Computed values

LAK on r²SCAN geometries run on InGaZnO₄ in a low-density amorphous state at 4.75 g/cm³, In atom (neighbours O at 2.06, 2.06, 2.10, 2.16 and 2.35 Å; nearest metal Ga at 3.17 Å; 6.18 Å from the defect) at an O vacancy (charge +1; the missing O was bonded to 1 In, 1 Ga and 2 Zn; nearest metals Ga at 2.0 Å, In at 2.1 Å, Zn at 2.7 Å, Zn at 2.8 Å and In at 3.3 Å) (remark: a learned potential made the glass; this form is never the stable one in HSE06) finished: s-orbital spin population in the atom's PAW sphere = 0.003 electrons, l = 1 projected spin population in the atom's PAW augmentation sphere = 0.002 electrons, l = 2 spin population in the atom's PAW augmentation sphere = 0.001 electrons